DFT results

## aqueous cleavage of the Si-O bond of Si(OH)2-O in the ring Si(OH)2O(SiH2O)3 (a cluster model of SiO2) by water, 3 further explicit waters, in pure water, associative path
PBE0-D3(BJ)/SMD//B3LYP-D4 results
remark: this method missed its lab check; the change with temperature is unreliable
log10 k (Eyring, per bond, k in s⁻¹, 80 °C, pure water): -1.2
log10 k (Eyring, per bond, k in s⁻¹, 160 °C, pure water): -0.5

## breaking of the Ga-P bond in a cluster model of GaP, Ga(OH)2(H2O)-PH2, on reaction with OH⁻ in the aqueous phase, 1 further explicit water, etchant at 1 mol/L, hydrolysis
DLPNO-CCSD(T)/CBS//B3LYP-D4 plus ωB97M-V/SMD solvation results
remark: this method missed its lab check; the change with temperature is unreliable; the metal has fewer neighbors than in many solids, so may react far more easily than its film; the metal may hold too few waters; with so few waters the separated reactants lie too high, so the etchant seems too reactive; ωB97M-V's barriers on metals are below measured ones
log10(k_Eyring/s⁻¹) per bond at 80 °C with 1 mol/L etchant: -2.8

## the aqueous cleavage of the Ge-O bond of GeCl3-OGeH3 (a cluster model of GeO2) by water, 3 further explicit waters, in pure water, associative path
LC-ωPBE-D3(BJ)/SMD//B3LYP-D4 results
remark: this method missed its lab check; the change with temperature is unreliable; the vibrations don't confirm a saddle
log10 k (Eyring, per bond, k in s⁻¹, 80 °C, pure water): 5.0
log10 k (Eyring, per bond, k in s⁻¹, 160 °C, pure water): 4.8

## aqueous-phase hydrolysis of the Si-O linkage by H3O⁺ in the Si(OSiH3)(CH3)2-OSiH3 cluster representing a low-κ organosilicate dielectric, 3 further explicit waters, etchant at 1 mol/L, associative path
r2SCAN-D4/SMD//B3LYP-D4 results
remark: this method missed its lab check; the change with temperature is unreliable; probably too high, as the hydronium must stay beside the bond
log10(k_Eyring/s⁻¹) per bond at 80 °C with 1 mol/L etchant: -2.0
log10(k_Eyring/s⁻¹) per bond at 160 °C with 1 mol/L etchant: -0.9

## Si-N cleavage reaction in the SiN_x wet etch by aqueous H2SO4 (model cluster Si(NHSiH3)2F-NHSiH3), 3 further explicit waters, etchant at 1 mol/L, its parts already together, associative path
ωB97M-V/C-PCM//B3LYP-D4 results
remark: this method missed its lab check; the change with temperature is unreliable; another path, with a much lower barrier, may be taken instead; ωB97M-V's Si-N barriers are far below those from measured etch rates
base-10 logarithm of the per-bond Eyring rate in s⁻¹ at 80 °C and a pre-associated etchant concentration of 1 mol L⁻¹: 9.0
base-10 logarithm of the per-bond Eyring rate in s⁻¹ at 160 °C and a pre-associated etchant concentration of 1 mol L⁻¹: 7.9

## the aqueous cleavage of the Si-O bond of Si(NH2)(OH)2-OSiH3 (a cluster model of silicon oxynitride) by HF2⁻, 3 further explicit waters, etchant at 1 mol/L, associative path
DLPNO-CCSD(T)/CBS//B3LYP-D4 plus ωB97M-V/SMD solvation results
remark: this method missed its lab check; the change with temperature is unreliable; probably overstates the barrier, as another protonated group would leave first
log10(k_Eyring/s⁻¹) per bond at 80 °C with 1 mol/L etchant: 3.5

## Si–O scission (cluster: Si(CH3)2(OH)-OSi(OH)3, model for: low-k SiCOH, etchant: aq. F⁻), 3 further explicit waters, etchant at 1 mol/L, direct path with no adduct
r2SCAN-D4/SMD//B3LYP-D4 results
remark: this method missed its lab check; the change with temperature is unreliable; a lower path may exist
log10(k_Eyring/s⁻¹) per bond at 80 °C with 1 mol/L etchant: -3.5

## SiH2(OH)-GeH3 + HO2⁻ reaction in aqueous solution (Si–Ge bond oxidation, SiGe cluster model), 3 further explicit waters, etchant at 1 mol/L, multistep oxidation
DLPNO-CCSD(T)/CBS//B3LYP-D4 plus ωB97M-V/SMD solvation results
remark: this method missed its lab check; the change with temperature is unreliable; ωB97M-V's barriers for Ge and SiGe are far above those from measured etch rates
log10(k_Eyring/s⁻¹) per bond at 80 °C with 1 mol/L etchant: 7.0

## cleavage of the Ge–Ge bond in the Ge cluster model Ge(GeH3)3-GeH3 by aqueous OH⁻, 3 further explicit waters, etchant at 1 mol/L, direct path with no adduct
PBE0-D3(BJ)/SMD//B3LYP-D4 results
remark: this method missed its lab check; the change with temperature is unreliable; ωB97M-V's barriers for Ge and SiGe are far above those from measured etch rates
log10(k_Eyring/s⁻¹) per bond at 80 °C with 1 mol/L etchant: -6.2

## cleavage of the Si–Ge bond by HF in water for the SiH(GeH3)F-GeH3 cluster model of SiGe, 3 further explicit waters, etchant at 1 mol/L, associative path
ωB97M-V/C-PCM//B3LYP-D4 results
remark: this method missed its lab check; the change with temperature is unreliable; ωB97M-V's barriers for Ge and SiGe are far above those from measured etch rates
log10(k_Eyring/s⁻¹) per bond at 80 °C with 1 mol/L etchant: -3.4

## water attack on the SiN_x model cluster Si(OH)3-NH2 in the aqueous phase with rupture of the Si–N bond, 4 further explicit waters, in pure water, associative path
r2SCAN-D4/SMD//B3LYP-D4 results
remark: this method missed its lab check; the change with temperature is unreliable; ωB97M-V's Si-N barriers are far below those from measured etch rates
log10 k (Eyring, per bond, k in s⁻¹, 80 °C, pure water): 6.0
log10 k (Eyring, per bond, k in s⁻¹, 160 °C, pure water): 5.3

## the aqueous cleavage of the Ga-O bond of [Ga(OH)3-OSi(OH)3]⁻ (a cluster model of a silicate of Ga) by F⁻, 3 further explicit waters, etchant at 1 mol/L, a path on which the metal first binds the new group
ωB97M-V/C-PCM//B3LYP-D4 results
remark: this method missed its lab check; the change with temperature is unreliable; continuum solvation is poor at so high a charge; the metal has fewer neighbors than in many solids, so may react far more easily than its film; the metal may hold too few waters; ωB97M-V's barriers on metals are below measured ones; forms with a further bridge, which can be much lower, were left out
log10(k_Eyring/s⁻¹) per bond at 80 °C with 1 mol/L etchant: 3.7